crystal	symmetry	method	formation enthalpy [eV per atom]
MgHg2Se3	Imm2	r2SCAN+U	-0.65
Sr4Nb5O15	C2/m	DFT (r2SCAN)	-3.12
LiCuF2	R-3m	DFT (r2SCAN)	-2.22
Sc6O5	C2/m	DFT (r2SCAN)	-2.85